| compound | symmetry | method | absorption cross section per unit volume of a small sphere in water from 400 to 700 nm [μm²/μm³] | absorption cross section per unit volume of a small sphere in water from 700 to 1350 nm [μm²/μm³] |
|---|---|---|---|---|
| YRhH3 | No. 63 | r2SCAN | 23 | 2.5 |
| LaCu2Zn | No. 194 | r2SCAN | 25 | 5.3 |